We ran r²SCAN+rVV10 on Hf0.73Lu0.16Al0.11O0.746N0.746 glass (remark: a learned potential made the glass) and found that its site-averaged Al Born charge is 2.75 e, its site-averaged Hf Born charge is 4.78 e, its site-averaged Lu Born charge is 3.76 e, its site-averaged N Born charge is -3.22 e and its site-averaged O Born charge is -2.65 e.